Calculated properties

According to r2SCAN, Mg4Y (No. 87) has an imaginary dielectric function ε2 (interband only) at 3 eV of 12 and an imaginary dielectric function ε2 (interband only) at 5 eV of 2.6.

According to r2SCAN, AgLa2C (No. 63) has an imaginary dielectric function ε2 (interband only) at 0.5 eV of 27, an imaginary dielectric function ε2 (interband only) at 0.75 eV of 15, an imaginary dielectric function ε2 (interband only) at 1 eV of 14, an imaginary dielectric function ε2 (interband only) at 1.25 eV of 15, an imaginary dielectric function ε2 (interband only) at 1.5 eV of 21 and an imaginary dielectric function ε2 (interband only) at 2 eV of 22.

At the r2SCAN level, CuNiMg2 (No. 123) shows an imaginary dielectric function ε2 (interband only) at 0.5 eV of 97, an imaginary dielectric function ε2 (interband only) at 0.75 eV of 48, an imaginary dielectric function ε2 (interband only) at 1 eV of 22, an imaginary dielectric function ε2 (interband only) at 1.25 eV of 14, an imaginary dielectric function ε2 (interband only) at 1.5 eV of 12 and an imaginary dielectric function ε2 (interband only) at 2 eV of 14.

According to r2SCAN, Sn4Ag3Ca2 (No. 69) has an imaginary dielectric function ε2 (interband only) at 0.5 eV of 119, an imaginary dielectric function ε2 (interband only) at 0.75 eV of 67, an imaginary dielectric function ε2 (interband only) at 1 eV of 48, an imaginary dielectric function ε2 (interband only) at 1.25 eV of 38, an imaginary dielectric function ε2 (interband only) at 1.5 eV of 33 and an imaginary dielectric function ε2 (interband only) at 2 eV of 19.

According to r2SCAN, SnGa3Ir4Sr2 (No. 115) has an imaginary dielectric function ε2 (interband only) at 3 eV of 9.4 and an imaginary dielectric function ε2 (interband only) at 5 eV of 5.2.

According to r2SCAN, CdNi4Y (No. 216) has an imaginary dielectric function ε2 (interband only) at 3 eV of 9.4 and an imaginary dielectric function ε2 (interband only) at 5 eV of 8.0.

At the r2SCAN level, Mg4Ru5P2 (Pbam) shows an imaginary dielectric function ε2 (interband only) at 3 eV of 12 and an imaginary dielectric function ε2 (interband only) at 5 eV of 8.3.

According to r2SCAN, Co3W2P (No. 194) has an imaginary dielectric function ε2 (interband only) at 3 eV of 22 and an imaginary dielectric function ε2 (interband only) at 5 eV of 12.

At the r2SCAN level, Co2BaAsP (No. 107) shows an imaginary dielectric function ε2 (interband only) at 3 eV of 5.9 and an imaginary dielectric function ε2 (interband only) at 5 eV of 7.0.

At the r2SCAN level, Zr3SiC (No. 63) shows an imaginary dielectric function ε2 (interband only) at 0.5 eV of 37, an imaginary dielectric function ε2 (interband only) at 0.75 eV of 20, an imaginary dielectric function ε2 (interband only) at 1 eV of 19, an imaginary dielectric function ε2 (interband only) at 1.25 eV of 19, an imaginary dielectric function ε2 (interband only) at 1.5 eV of 17 and an imaginary dielectric function ε2 (interband only) at 2 eV of 15.

According to r2SCAN, Ag2Pt5Pd4 (No. 12) has an imaginary dielectric function ε2 (interband only) at 0.5 eV of 151, an imaginary dielectric function ε2 (interband only) at 0.75 eV of 93, an imaginary dielectric function ε2 (interband only) at 1 eV of 62, an imaginary dielectric function ε2 (interband only) at 1.25 eV of 43, an imaginary dielectric function ε2 (interband only) at 1.5 eV of 30 and an imaginary dielectric function ε2 (interband only) at 2 eV of 20.

According to r2SCAN, Mn2Ni3Si (P63/mmc) has an imaginary dielectric function ε2 (interband only) at 3 eV of 14 and an imaginary dielectric function ε2 (interband only) at 5 eV of 6.3.

At the r2SCAN level, AlPd8Se2 (No. 12) shows an imaginary dielectric function ε2 (interband only) at 3 eV of 12 and an imaginary dielectric function ε2 (interband only) at 5 eV of 5.9.

According to r2SCAN, PdCo4Ta (No. 216) has an imaginary dielectric function ε2 (interband only) at 0.5 eV of 67, an imaginary dielectric function ε2 (interband only) at 0.75 eV of 68, an imaginary dielectric function ε2 (interband only) at 1 eV of 55, an imaginary dielectric function ε2 (interband only) at 1.25 eV of 43, an imaginary dielectric function ε2 (interband only) at 1.5 eV of 35 and an imaginary dielectric function ε2 (interband only) at 2 eV of 21.

According to r2SCAN, CuLa (No. 221) has an imaginary dielectric function ε2 (interband only) at 3 eV of 9.1 and an imaginary dielectric function ε2 (interband only) at 5 eV of 7.8.

According to r2SCAN, AgCu4Pd4 (No. 2) has an imaginary dielectric function ε2 (interband only) at 0.5 eV of 38, an imaginary dielectric function ε2 (interband only) at 0.75 eV of 35, an imaginary dielectric function ε2 (interband only) at 1 eV of 37, an imaginary dielectric function ε2 (interband only) at 1.25 eV of 31, an imaginary dielectric function ε2 (interband only) at 1.5 eV of 24 and an imaginary dielectric function ε2 (interband only) at 2 eV of 17.

At the r2SCAN level, GaAu4Sr2Si3 (No. 115) shows an imaginary dielectric function ε2 (interband only) at 3 eV of 8.1 and an imaginary dielectric function ε2 (interband only) at 5 eV of 6.2.

According to r2SCAN, NiZr2Si3 (No. 69) has an imaginary dielectric function ε2 (interband only) at 0.5 eV of 59, an imaginary dielectric function ε2 (interband only) at 0.75 eV of 42, an imaginary dielectric function ε2 (interband only) at 1 eV of 36, an imaginary dielectric function ε2 (interband only) at 1.25 eV of 28, an imaginary dielectric function ε2 (interband only) at 1.5 eV of 22 and an imaginary dielectric function ε2 (interband only) at 2 eV of 22.

At the r2SCAN level, Pt3Mg5 (No. 140) shows an imaginary dielectric function ε2 (interband only) at 0.5 eV of 104, an imaginary dielectric function ε2 (interband only) at 0.75 eV of 58, an imaginary dielectric function ε2 (interband only) at 1 eV of 33, an imaginary dielectric function ε2 (interband only) at 1.25 eV of 23, an imaginary dielectric function ε2 (interband only) at 1.5 eV of 16 and an imaginary dielectric function ε2 (interband only) at 2 eV of 9.5.

At the r2SCAN level, Sc2TiCo3 (Cmmm) shows an imaginary dielectric function ε2 (interband only) at 0.5 eV of 12, an imaginary dielectric function ε2 (interband only) at 0.75 eV of 6.5, an imaginary dielectric function ε2 (interband only) at 1 eV of 11, an imaginary dielectric function ε2 (interband only) at 1.25 eV of 14, an imaginary dielectric function ε2 (interband only) at 1.5 eV of 15 and an imaginary dielectric function ε2 (interband only) at 2 eV of 18.

At the r2SCAN level, AlPt7Sr2As3 (No. 119) shows an imaginary dielectric function ε2 (interband only) at 3 eV of 10 and an imaginary dielectric function ε2 (interband only) at 5 eV of 6.8.

According to r2SCAN, Ga3AgPt4Y2 (No. 115) has an imaginary dielectric function ε2 (interband only) at 0.5 eV of 99, an imaginary dielectric function ε2 (interband only) at 0.75 eV of 51, an imaginary dielectric function ε2 (interband only) at 1 eV of 36, an imaginary dielectric function ε2 (interband only) at 1.25 eV of 26, an imaginary dielectric function ε2 (interband only) at 1.5 eV of 22 and an imaginary dielectric function ε2 (interband only) at 2 eV of 12.

At the r2SCAN level, Ga3NbTi2 (No. 65) shows an imaginary dielectric function ε2 (interband only) at 3 eV of 14 and an imaginary dielectric function ε2 (interband only) at 5 eV of 12.

At the r2SCAN level, Ru2MgCaGe2 (No. 99) shows an imaginary dielectric function ε2 (interband only) at 3 eV of 9.7 and an imaginary dielectric function ε2 (interband only) at 5 eV of 9.7.